First-principles data

According to hybrid DFT (HSE06), C on O's site next to a vacancy of O in monoclinic HfO2 (space group P21/c) (charge -1, spin 1/2, on the O site with 4 Hf at a mean 2.20 Å and the O site with 3 Hf at a mean 2.08 Å, about C1 symmetry, nucleus: Hf with 6 O at 2.09 to 2.29 Å and 1 C at 2.17 Å, 6.12 Å from the atom with the most spin) (remark: hardly checked against measurements for such a metal; the orbital term is left out, and may be large; the isotropic part lacks core polarization) has an isotropic component of the ¹⁷⁷Hf hyperfine tensor of 28.3 MHz and a ¹⁷⁷Hf dipolar HFC A_dip (A∥ = A_iso + 2A_dip) of 1.34 MHz.